DFT results

When In6IrSe2S (P1) is calculated with r2SCAN+rVV10, the normalized first moment of the occupied Se 4p projected density of states about E_F is -3.24 eV, the number of 3p electrons per sulfur atom in filled states is 4.6 and the normalized first moment of the occupied S 3p projected density of states about E_F is -4.01 eV. We ran DFT (r2SCAN) on CeOs4As12 (Im-3) and found that its normalized first moment of the occupied As 4s projected density of states about E_F is -11.02 eV, its number of 4p electrons per arsenic atom in filled states is 3.3 and its normalized first moment of the occupied As 4p projected density of states about E_F is -3.54 eV. We ran DFT (r2SCAN) on Sr2ZnSbS5 (Cmc21) and found that its normalized first moment of the occupied S 3p projected density of states about E_F is -2.52 eV. We ran r2SCAN+rVV10 on La6As5 (C2/m) and found that its normalized first moment of the occupied As 4p projected density of states about E_F is -2.43 eV. When Ga2BiAs (I-42d) is calculated with r2SCAN+rVV10, the normalized first moment of the occupied Bi 6p projected density of states about E_F is -2.72 eV, the number of 4s electrons per arsenic atom in filled states is 1.5, the normalized first moment of the occupied As 4s projected density of states about E_F is -11.45 eV, the number of 4p electrons per arsenic atom in filled states is 3.6 and the normalized first moment of the occupied As 4p projected density of states about E_F is -3.61 eV. When Y3Te2S (C2/m) is calculated with r2SCAN+rVV10, the normalized first moment of the occupied S 3p projected density of states about E_F is -5.64 eV. We ran DFT (r2SCAN) on Hf4SnC2Te (P-6m2) and found that its normalized first moment of the occupied C 2p projected density of states about E_F is -3.92 eV, its number of 5s electrons per tellurium atom in filled states is 1.6, its normalized first moment of the occupied Te 5s projected density of states about E_F is -12.87 eV, its number of 5p electrons per tellurium atom in filled states is 4.3 and its normalized first moment of the occupied Te 5p projected density of states about E_F is -4.54 eV. We ran r2SCAN+rVV10 on CsCuPaS4 (P21/m) and found that its normalized first moment of the occupied Pa 5f projected density of states about E_F is -1.87 eV, its number of 3p electrons per sulfur atom in filled states is 4.5 and its normalized first moment of the occupied S 3p projected density of states about E_F is -3.04 eV. We ran r2SCAN+rVV10 on Ag4Sn2Se5 (R-3m) and found that its normalized first moment of the occupied Se 4p projected density of states about E_F is -3.09 eV. When Ag5BiSe6 (C2/m) is calculated with DFT (r2SCAN), the normalized first moment of the occupied Se 4p projected density of states about E_F is -2.93 eV. When Y2MoMnSi2C (Cm) is calculated with DFT (r2SCAN), the normalized first moment of the occupied Si 3p projected density of states about E_F is -3.13 eV, the number of 2p electrons per carbon atom in filled states is 3.2 and the normalized first moment of the occupied C 2p projected density of states about E_F is -3.51 eV. We ran r2SCAN+rVV10 on Ni2GaTe3 (P-3m1) and found that its normalized first moment of the occupied Te 5s projected density of states about E_F is -11.85 eV, its number of 5p electrons per tellurium atom in filled states is 4.1 and its normalized first moment of the occupied Te 5p projected density of states about E_F is -3.71 eV. We ran DFT (r2SCAN) on Y2AsSe (P4/mmm) and found that its normalized first moment of the occupied Se 4p projected density of states about E_F is -5.15 eV. We ran DFT (r2SCAN) on YSc2InC (P4/mmm) and found that its normalized first moment of the occupied In 5p projected density of states about E_F is -1.38 eV, its number of 2p electrons per carbon atom in filled states is 3.5 and its normalized first moment of the occupied C 2p projected density of states about E_F is -2.26 eV. We ran DFT (r2SCAN) on Y6RhP2Se3 (C2/m) and found that its normalized first moment of the occupied Se 4p projected density of states about E_F is -4.55 eV. We ran r2SCAN+rVV10 on HgSnBi2 (R-3m) and found that its normalized first moment of the occupied Bi 6s projected density of states about E_F is -10.93 eV, its number of 6p electrons per bismuth atom in filled states is 3.4 and its normalized first moment of the occupied Bi 6p projected density of states about E_F is -2.70 eV. When La4AsSe3 (Cmmm) is calculated with r2SCAN+rVV10, the normalized first moment of the occupied As 4p projected density of states about E_F is -2.77 eV, the number of 4p electrons per selenium atom in filled states is 4.5 and the normalized first moment of the occupied Se 4p projected density of states about E_F is -4.39 eV. When La3As2Se (Immm) is calculated with r2SCAN+rVV10, the normalized first moment of the occupied As 4p projected density of states about E_F is -2.49 eV, the number of 4p electrons per selenium atom in filled states is 4.5 and the normalized first moment of the occupied Se 4p projected density of states about E_F is -4.12 eV. When Cs3Ge2S4 (C2/c) is calculated with r2SCAN+rVV10, the normalized first moment of the occupied S 3p projected density of states about E_F is -2.68 eV. When Ag5Ge2Te7 (C2) is calculated with r2SCAN+rVV10, the normalized first moment of the occupied Te 5s projected density of states about E_F is -11.26 eV, the number of 5p electrons per tellurium atom in filled states is 4.4 and the normalized first moment of the occupied Te 5p projected density of states about E_F is -2.69 eV. When Y6Bi2Sb3Te (C2/m) is calculated with r2SCAN+rVV10, the normalized first moment of the occupied Te 5p projected density of states about E_F is -4.17 eV. We ran r2SCAN+rVV10 on Ba2InGa2As4 (C2/m) and found that its normalized first moment of the occupied Ga 4s projected density of states about E_F is -7.29 eV, its number of 4p electrons per gallium atom in filled states is 1.9, its number of 4s electrons per arsenic atom in filled states is 1.6, its normalized first moment of the occupied As 4s projected density of states about E_F is -10.94 eV, its number of 4p electrons per arsenic atom in filled states is 4.1 and its normalized first moment of the occupied As 4p projected density of states about E_F is -3.14 eV. We ran DFT (r2SCAN) on Hf3TiC2Sb2 (P3m1) and found that its normalized first moment of the occupied Sb 5s projected density of states about E_F is -10.02 eV, its number of 5p electrons per antimony atom in filled states is 3.5 and its normalized first moment of the occupied Sb 5p projected density of states about E_F is -3.63 eV. We ran r2SCAN+rVV10 on BaInBi4 (F-43m) and found that its normalized first moment of the occupied Bi 6s projected density of states about E_F is -10.87 eV, its number of 6p electrons per bismuth atom in filled states is 3.3 and its normalized first moment of the occupied Bi 6p projected density of states about E_F is -2.72 eV. We ran r2SCAN+rVV10 on In4Sn2Bi5 (C2/m) and found that its normalized first moment of the occupied Sn 5p projected density of states about E_F is -3.01 eV, its number of 6s electrons per bismuth atom in filled states is 1.8, its normalized first moment of the occupied Bi 6s projected density of states about E_F is -10.72 eV, its number of 6p electrons per bismuth atom in filled states is 3.1 and its normalized first moment of the occupied Bi 6p projected density of states about E_F is -2.57 eV. We ran r2SCAN+rVV10 on AuInTe (P3m1) and found that its normalized first moment of the occupied Te 5s projected density of states about E_F is -11.25 eV, its number of 5p electrons per tellurium atom in filled states is 4.3 and its normalized first moment of the occupied Te 5p projected density of states about E_F is -2.96 eV. We ran DFT (r2SCAN) on HfZrCSb (P-6m2) and found that its normalized first moment of the occupied Sb 5s projected density of states about E_F is -9.94 eV, its number of 5p electrons per antimony atom in filled states is 3.5 and its normalized first moment of the occupied Sb 5p projected density of states about E_F is -3.43 eV. When KCuAm2Se4 (Cmcm) is calculated with r2SCAN+rVV10, the normalized first moment of the occupied Am 5f projected density of states about E_F is -0.63 eV, the number of 4p electrons per selenium atom in filled states is 4.6 and the normalized first moment of the occupied Se 4p projected density of states about E_F is -2.67 eV. When La6BiSb2Se3 (C2/m) is calculated with r2SCAN+rVV10, the normalized first moment of the occupied Se 4p projected density of states about E_F is -4.31 eV. When KEuZnTe3 (Cmcm) is calculated with r2SCAN+rVV10, the normalized first moment of the occupied Zn 3d projected density of states about E_F is -6.66 eV, the number of 5s electrons per tellurium atom in filled states is 1.8, the normalized first moment of the occupied Te 5s projected density of states about E_F is -10.24 eV, the number of 5p electrons per tellurium atom in filled states is 4.7 and the normalized first moment of the occupied Te 5p projected density of states about E_F is -1.56 eV. When Y4GeSb2As (P2/m) is calculated with r2SCAN+rVV10, the normalized first moment of the occupied Sb 5s projected density of states about E_F is -8.66 eV, the number of 5p electrons per antimony atom in filled states is 3.8, the normalized first moment of the occupied Sb 5p projected density of states about E_F is -1.74 eV, the number of 4s electrons per arsenic atom in filled states is 1.5, the normalized first moment of the occupied As 4s projected density of states about E_F is -10.20 eV and the number of 4p electrons per arsenic atom in filled states is 4.0. We ran r2SCAN+rVV10 on Ra3In2Bi4 (C2/m) and found that its normalized first moment of the occupied Bi 6p projected density of states about E_F is -1.91 eV.